DFT results

## hafnium cobalt silicide Hf₃Co₄Si₄ (space group Immm), neutral cobalt vacancy defect, 33-atom cell
PBEsol results
DOS near EF (about ±0.4 eV): 0.634 states/eV per atom

## niobium cobalt silicide NbCoSi (space group F4̄3m), nickel substitutional on cobalt, 1 in 16
AM05 results
remark: doubtful
total spin magnetic moment of the cell: 0.359 Bohr magnetons
maximum local spin moment: 0.027 Bohr magnetons

## LiNbOsSn intermetallic (space group F4̄3m), (110) facet, 13.4 Å film
r2SCAN results
average nearest-neighbor distance: 2.664 Å
separation of the film's two opposite outermost atomic planes: 12.96 Å
shortest nearest-neighbor distance: 2.578 Å

## ThNiAl intermetallic (space group P6̄2m), (101̄0) facet, 18.0 Å film
rVV10 results
DOS near EF (about ±0.2 eV): 0.618 states/eV per atom